Computed values

CCSD(T)//ωB97X-D3(BJ) gives the gas-phase ion-pair formation e⁻ + HiPr-fmd → (CH3)2CHNCHNH⁻ + iPr⁺ + e⁻ (parent molecule: N,N'-diisopropylformamidine) (remark: not checked against measurements) a thermochemical threshold energy at 0 K of 8.91 eV.

CCSD(T)//ωB97X-D3(BJ) predicts that the gas-phase dissociative electron attachment e⁻ + AcOtBu → tBu⁻ + OAc (parent molecule: tert-butyl acetate) (remark: not checked against measurements) has a thermochemical threshold energy at 0 K of 3.85 eV.

r2SCAN-D4//ωB97X-D3(BJ) gives the gas-phase ion-pair formation e⁻ + SbH(iPr)2 → SbH(iPr)⁻ + iPr⁺ + e⁻ (remark: not checked against measurements) a thermochemical threshold energy at 0 K of 8.21 eV.

r2SCAN-D4//ωB97X-D3(BJ) predicts that the gas-phase dissociative electron attachment e⁻ + Sc(NH2)(NEtMe)2 → Sc(NH2)(NEtMe) + NEtMe⁻ (remark: not checked against measurements) has a thermochemical threshold energy at 0 K of 3.01 eV.

r2SCAN-D4//ωB97X-D3(BJ) gives the gas-phase dissociative electron attachment e⁻ + PdMe2(PMe3) → PdMe(PMe3) + CH3⁻ (remark: not checked against measurements) a thermochemical threshold energy at 0 K of 2.11 eV.

r2SCAN-D4//ωB97X-D3(BJ) predicts that the gas-phase dissociative electron attachment e⁻ + CuF(hfac) → CuF + hfac⁻ (hfac: hexafluoroacetylacetonato) (remark: not checked against measurements) has a thermochemical threshold energy at 0 K of -0.32 eV.

B2GP-PLYP-D3(BJ)//ωB97X-D3(BJ) gives the gas-phase dissociative electron attachment e⁻ + ScEt3 → ScEt2⁻ + C2H5 (remark: not checked against measurements) a thermochemical threshold energy at 0 K of 2.12 eV.

PBE0-D3(BJ)//ωB97X-D3(BJ) gives the gas-phase dissociative electron attachment e⁻ + CrCp(CO)(NO) → Cr(CO)(NO) + Cp⁻ (remark: not checked against measurements) a thermochemical threshold energy at 0 K of 1.87 eV.

r2SCAN-D4//ωB97X-D3(BJ) gives the gas-phase dissociative electron attachment e⁻ + RhCp(vtms) → Rh(vtms)⁻ + Cp (vtms: vinyltrimethylsilane) (remark: not checked against measurements) a thermochemical threshold energy at 0 K of 2.74 eV.

PBE0-D3(BJ)//ωB97X-D3(BJ) gives the gas-phase dissociative ionization e⁻ + RuH(hfac)(CO)2 → RuH(hfac)(CO)⁺ + CO + 2 e⁻ (hfac: hexafluoroacetylacetonato) (remark: not checked against measurements) a thermochemical threshold energy at 0 K of 10.96 eV.

B2GP-PLYP-D3(BJ)//ωB97X-D3(BJ) predicts that the gas-phase dissociative electron attachment e⁻ + V(NHMe)4 → V(NHMe)3⁻ + NHMe (remark: not checked against measurements) has a thermochemical threshold energy at 0 K of 3.07 eV.

r2SCAN-D4//ωB97X-D3(BJ) predicts that the gas-phase dissociative ionization e⁻ + MgCp(SiMe3) → MgCp + SiMe3⁺ + 2 e⁻ (remark: not checked against measurements) has a thermochemical threshold energy at 0 K of 8.51 eV.

B2GP-PLYP-D3(BJ)//ωB97X-D3(BJ) gives the gas-phase dissociative ionization e⁻ + Co(CO)2(NO)(NMe3) → Co(CO)2(NMe3)⁺ + NO + 2 e⁻ (remark: not checked against measurements) a thermochemical threshold energy at 0 K of 7.37 eV.

CCSD(T)//ωB97X-D3(BJ) gives the gas-phase dissociative ionization e⁻ + Al(EtCp)Me → Al(EtCp)⁺ + CH3 + 2 e⁻ (remark: not checked against measurements) a thermochemical threshold energy at 0 K of 8.47 eV.

PBE0-D3(BJ)//ωB97X-D3(BJ) predicts that the gas-phase DI process e⁻ + Cr(CO)$_4$(PH$_3$) → 2e⁻ + Cr(CO)$_4$⁺ + PH$_3$ (remark: not checked against measurements; a ground state's spin is unsure) has a thermochemical threshold energy at 0 K of 8.35 eV.

B2GP-PLYP-D3(BJ)//ωB97X-D3(BJ) gives the DD process e⁻ + MoCl$_5$(NC5H5) → MoCl$_4$(NC5H5)⁺ + Cl⁻ + e⁻ in the gas phase (py: pyridine) (remark: not checked against measurements) a thermochemical threshold energy at 0 K of 6.31 eV.

ωB97M-V//ωB97X-D3(BJ) predicts that the gas-phase dissociative ionization e⁻ + V(NtBu)Br3 → VBr3⁺ + NtBu + 2 e⁻ (remark: not checked against measurements; the double hybrid and the other functionals disagree) has a thermochemical threshold energy at 0 K of 12.71 eV.

r2SCAN-D4//ωB97X-D3(BJ) predicts that the gas-phase ion-pair formation e⁻ + Co(CO)2(NO)(SMe2) → Co(CO)2(SMe2)⁺ + NO⁻ + e⁻ (remark: not checked against measurements) has a thermochemical threshold energy at 0 K of 8.85 eV.

r2SCAN-D4//ωB97X-D3(BJ) predicts that the gas-phase dissociative electron attachment e⁻ + Hf(GeH3)(NMe2)3 → Hf(NMe2)3 + GeH3⁻ (remark: not checked against measurements) has a thermochemical threshold energy at 0 K of 1.46 eV.

r2SCAN-D4//ωB97X-D3(BJ) gives the gas-phase dissociative electron attachment e⁻ + Ru(acac)2(cod) → Ru(acac)2⁻ + cod (acac: acetylacetonato, cod: 1,5-cyclooctadiene) (remark: not checked against measurements) a thermochemical threshold energy at 0 K of 1.30 eV.

r2SCAN-D4//ωB97X-D3(BJ) predicts that the gas-phase dissociative electron attachment e⁻ + MgCl(NEtMe) → Mg(NEtMe) + Cl⁻ (remark: not checked against measurements) has a thermochemical threshold energy at 0 K of 1.25 eV.

PBE0-D3(BJ)//ωB97X-D3(BJ) predicts that the gas-phase dissociative electron attachment e⁻ + Co(tBu-dad)2 → Co(tBu-dad)⁻ + tBu-dad (tBu-dad: 1,4-di-tert-butyl-1,4-diazabutadiene) (remark: not checked against measurements; a ground state's spin is unsure) has a thermochemical threshold energy at 0 K of 2.55 eV.

PBE0-D3(BJ)//ωB97X-D3(BJ) gives the gas-phase dissociative electron attachment e⁻ + CrO2(NEtMe)2 → CrO(NEtMe)2 + O⁻ (remark: not checked against measurements; the double hybrid and the other functionals disagree) a thermochemical threshold energy at 0 K of 3.30 eV.

PBE0-D3(BJ)//ωB97X-D3(BJ) predicts that the gas-phase dissociative electron attachment e⁻ + Pd(NH$_2$)(hfac) → Pd(NH$_2$) + hfac⁻ (hfac: hexafluoroacetylacetonato) (remark: not checked against measurements) has a thermochemical threshold energy at 0 K of -0.82 eV.